Computed values

When the (110) surface of AuO (I41/a) (7.2 Å film) is calculated with MS0, the electron affinity is 6.09 eV.